Simulation summary

We ran hybrid DFT (HSE06) on a substitutional Ni impurity in diamond cubic silicon (ground-state configuration in each charge state) (remark: the spin is unsure) and found that its min eig(Pij), elastic dipole tensor, q = -2, EF − E_VBM = 0 (positive for expansion) is -5.8 eV, its elastic dipole tensor, middle principal component, q = -2, EF at VBM, positive if the defect expands the lattice is -5.3 eV and its highest principal component of the elastic dipole tensor, P_max (charge state -2, Fermi level at the valence band maximum, positive for expansion of the host) is 2.0 eV.
We ran hybrid DFT (HSE06) on Zn on Si's site in 4H-SiC (space group P63mc) (in its lowest form at each charge) (remark: not checked against measurements) and found that its min eig(Pij), elastic dipole tensor, q = -2, EF − E_VBM = 0 (positive for expansion) is 5.9 eV, its elastic dipole tensor, middle principal component, q = -2, EF at VBM, positive if the defect expands the lattice is 5.9 eV and its highest principal component of the elastic dipole tensor, P_max (charge state -2, Fermi level at the valence band maximum, positive for expansion of the host) is 13.9 eV.